Crystal  Symmetry  System  Theory  Calculated E_gap [eV]
Bi2Sb2Se3Te3  Cm  at 1.5 GPa  r2SCAN+D4  0.30